Simulation summary

DFT-r2SCAN run on Si5C (#119) finished: lattice constant a = 3.579 Å, c-axis lattice parameter = 15.42 Å, calculated density = 2.563 g/cm^3, mean nearest-neighbour distance = 2.167 Å
DFT-r2SCAN run on InGaAsSb (#99), biaxially strained by +1.5% in the (001) plane finished: lattice constant a = 3.919 Å, c-axis lattice parameter = 6.907 Å, calculated density = 5.966 g/cm^3, mean nearest-neighbour distance = 2.657 Å, minimum distance from Ga to its nearest neighbors = 2.717 Å, largest Ga–ligand distance in the first coordination shell = 2.813 Å
DFT-r2SCAN run on Ti3Mo2Si2C7 (#160) finished: lattice constant a = 3.213 Å, c-axis lattice parameter = 57.39 Å, calculated density = 4.619 g/cm^3, mean nearest-neighbour distance = 1.964 Å
DFT-PBEsol run on MnFe2Al3 (P4/mmm), at 12 GPa finished: lattice constant a = 2.794 Å, c-axis lattice parameter = 8.573 Å, calculated density = 6.142 g/cm^3, mean nearest-neighbour distance = 2.417 Å, minimum distance from Mn to its nearest neighbors = 2.501 Å, largest Mn–ligand distance in the first coordination shell = 2.889 Å
DFT-r2SCAN run on CuIn3As2Se2 (#115) finished: lattice constant a = 4.246 Å, c-axis lattice parameter = 11.78 Å, calculated density = 5.595 g/cm^3, mean nearest-neighbour distance = 2.559 Å
r²SCAN+D3(BJ) run on laitakarite (Bi4Se2S), under 1.5 GPa pressure finished: lattice constant a = 4.203 Å, c-axis lattice parameter = 39.51 Å, calculated density = 8.454 g/cm^3, mean nearest-neighbour distance = 2.914 Å, minimum distance from Bi to its nearest neighbors = 2.865 Å, largest Bi–ligand distance in the first coordination shell = 2.986 Å [expt.: Bi4Se2S (laitakarite, R-3m) at ambient pressure: a = 4.225, c = 39.93 Å, density = 8.28 g/cm³]
r²SCAN+rVV10 run on GeClBr (Pmn21) finished: lattice constant a = 3.914 Å, b = 6.966 Å, c-axis lattice parameter = 6.435 Å, calculated density = 3.558 g/cm^3, mean nearest-neighbour distance = 2.434 Å
DFT-r2SCAN run on Mg2Zn3STe4 (R3m) finished: lattice constant a = 4.310 Å, c-axis lattice parameter = 52.83 Å, calculated density = 4.615 g/cm^3, mean nearest-neighbour distance = 2.597 Å, minimum distance from S to its nearest neighbors = 2.450 Å, largest S–ligand distance in the first coordination shell = 2.569 Å
DFT-r2SCAN run on cubic SrTiO3 (Pm-3m) finished: lattice constant a = 3.907 Å, calculated density = 5.109 g/cm^3, mean nearest-neighbour distance = 2.115 Å, average distance between Ti and its 6 nearest neighbours = 1.953 Å [expt.: a = 3.905 Å, density = 5.13 g/cm³ (specific gravity)]
DFT-HSE06 run on BeCdGe2As4 (#82), uniaxially strained by +1% along [001] finished: lattice constant a = 5.642 Å, c-axis lattice parameter = 11.31 Å, calculated density = 5.223 g/cm^3, mean nearest-neighbour distance = 2.375 Å, minimum distance from Ge to its nearest neighbors = 2.438 Å, largest Ge–ligand distance in the first coordination shell = 2.469 Å
DFT-r2SCAN run on CdSe (#225) finished: lattice constant a = 5.686 Å, calculated density = 6.917 g/cm^3, mean nearest-neighbour distance = 2.843 Å, minimum distance from Se to its nearest neighbors = 2.843 Å, largest Se–ligand distance in the first coordination shell = 2.843 Å [expt.: CdSe (P63mc): density = 5.66 g/cm³]
DFT-HSE06 run on KNaCu2Te2 (#12) finished: lattice constant a = 7.713 Å, b = 4.454 Å, c-axis lattice parameter = 9.315 Å, calculated density = 4.611 g/cm^3, mean nearest-neighbour distance = 2.863 Å, average distance between Te and its 3 nearest neighbours = 2.573 Å